DFT results

Crystal	Case	Method	Remark	Shortest bond length Hf-O [Å]	Longest bond length Hf-O [Å]	Bond length Hf-Cl (to the adsorbate) [Å]
amorphous HfO2 surface at a coverage of 6.7 OH per nm²	surface Hf atom (bonded to 7 O, and to Cl of the adsorbate; 3.3 Å below the adsorbate-free surface's top heavy atom) beside intact adsorbed SiMe2Cl2, coverage 0.84 × 10¹⁴ cm⁻²	r2SCAN+rVV10	one small patch, and a learned potential made the glass; at best metastable, as a reacted form is lower; a bond of the surface opens	2.05	2.37	2.97